DFT results

K5UO5 [C2/m, no. 12]; r²SCAN+U; net spin moment 0.00 μB per atom
NbV3Sn2C2 [P3m1, no. 156]; r2SCAN; net spin moment 0.00 μB per atom
FePd14Zn [Amm2]; r2SCAN; net spin moment 0.46 μB per atom
Yb(OH)3 [R-3, no. 148]; r2SCAN; net spin moment 0.14 μB per atom